Computed values

| Compound | Symmetry | Case | Method | Energy of substitution [eV] |
|---|---|---|---|---|
| As₅Te₇I | P1, no. 1 | Si_As defect (site 1 of 5), on 1 of 10 sublattice sites | HSE06+D3(BJ) | 0.51 |